First-principles data

compound	method	ΔE$_{f}$ referenced to the same atom in the Si crystal [eV]	site energy difference (final site minus initial site) [eV]	E$_{mig}$ [eV]
Si migration along O-Si⁴⁺-O at the Si(001)/SiO$_{2}$ interface (model A, around site 1, Si-O-Si angles 118° and 132°)	HSE06	4.81	-0.912	0.849